First-principles data

* barium iron hydride (BaFe₂H₆) (#191), (101̄1)-oriented surface, slab thickness = 6.2 Å: PET-OMat-S (machine-learned potential) surface energy 0.5 J/m2
* CoAgCu₅ intermetallic (#160), (112̄0)-oriented surface, slab thickness = 6.5 Å: MACE-MPA-0 (machine-learned potential) surface energy 1.3 J/m2
* cadmium mercury zinc sulfide (CdHg₆ZnS₈) (#111), neutral antisite zinc on the mercury sublattice (Zn(Hg)) (site 3 of 3), 32-site supercell, all Δμ = 0 relative to the elemental phases: r2SCAN+SOC (remark: doubtful: it includes the strain energy of another functional's geometry) formation energy -1.2 eV
* Hf3Zn2In (P4/mmm), (101) surface, 11.7 Å film: r2SCAN+rVV10 surface energy 2.1 J/m2
* Pb6 S1 Se3 Te2 (#99), neutral antisite sulfur on the selenium sublattice (S(Se)) (site 3 of 3), 24-site supercell, all Δμ = 0 relative to the elemental phases: r2SCAN formation energy 0.1 eV
* F6 Rb3 Sb1 (#146), tin incorporated on the antimony sublattice (Sn(Sb)), substitution level 1/4: HSE06 (remark: doubtful) computed widest gap near the Fermi level 2.600 eV
* MoSi2-type Au₂Al, lead incorporated on the aluminum sublattice (Pb(Al)), substitution level 1/9: r2SCAN lattice constant a 3.429 Å, lattice constant c 8.695 Å, mean distance from the doped site to its 14 nearest neighbours 3.075 Å, change in volume per atom 4.033 %
* GaAlS3 (R3c): PET-OMat-S (machine-learned potential) bulk modulus 89 GPa
* SiSe₂ (silicon diselenide) (#115): SCAN+rVV10 (remark: doubtful) hole mass (harmonic mean over directions) 0.708 m_e
* HfTa₂Al₂ intermetallic, slab cut parallel to the (100) plane, thickness ≈ 11 Å, indices referred to the ordered cell, Ga substituted for the outermost Al: PBEsol work function 4.2 eV
* lithium tin bromide (LiSnBr₃) (#161), (112̄0)-oriented surface, slab thickness = 10.8 Å: HSE06 ionization energy 6.8 eV
* Ag2 Se3 Si1 (#14), sulfur incorporated on the selenium sublattice (S(Se)) (4-fold site), substitution level 1/12: r2SCAN lattice constant a 6.831 Å, lattice constant b 6.950 Å, lattice constant c 13.76 Å, mean distance from the doped site to its nearest neighbour 2.094 Å, change in volume per atom -1.186 %
* tantalum titanium oxide (TaTi₂O₆) (#162), (112̄0)-oriented surface, slab thickness = 7.4 Å: HSE12s (remark: doubtful: this k-mesh is coarse for a metal) work function 4.0 eV
* In3 S2 Se2(010) slab (#12), slab thickness = 7.7 Å: r2SCAN+D3(BJ)-ATM ionization energy 6.0 eV
* Sc₅PdGa₄ intermetallic (#123), (110)-oriented surface, slab thickness = 7.0 Å: r2SCAN mean distance to the nearest neighbour 2.849 Å, distance between the film's outermost nuclei 5.108 Å, shortest distance between two atoms 2.646 Å
* C1 N2 Nb3(001) slab (#71), slab thickness = 4.7 Å: r2SCAN computed band gap 0.0 eV